DFT results

formula  symmetry  case  expt.  method  result
corundum-type In2O3  R-3c  -  optical gap = 3.7 eV (corundum (α))  HSEsol  computed electronic band gap 2.85 eV
Sr2AsI  R-3m  -  -  PBEsol  E_form -1.54 eV/atom
SrMgLa2  Fm-3m  -  -  r2SCAN  density of states N(E) averaged over approximately EF ± 0.2 eV 0.935 states/eV per atom; mean Fermi velocity ⟨vF⟩ 3.643 10⁵ m/s; direction-averaged Drude plasma frequency 3.028 eV; directionally averaged resistivity–mean free path product 20.88 10⁻¹⁶ Ω m²
C1 La1 Mo2 Si2  P4/mmm, #123  uniaxially strained by +2.4% along [110]  -  r²SCAN+SOC  density of states N(E) averaged over approximately EF ± 0.2 eV 0.428 states/eV per atom; strain-induced change in total energy 7.251 meV/atom; uniaxial tensile stress (negative in compression) 5.818 GPa